First-principles data

Zr3Sn in Pm-3m, In substituting for Sn, 1 in 8; r²SCAN+SOC; average DOS within approximately ±0.4 eV of the Fermi level 1.111 states/eV per atom
CaCu2P2 in I4/mmm; BEEF-vdW; average DOS within approximately ±0.4 eV of the Fermi level 0.285 states/eV per atom